DFT results

formula, method, remark, "surface migration energy by the hopping mechanism, easiest direction [eV]", exchange diffusion barrier with a surface atom [eV]
lone cobalt adatom on a pseudomorphic Cu monolayer film on Ir(111), RPBE, not checked against measurements; the search for paths was incomplete; the added element's arrangement is assumed, 0.086, 0.562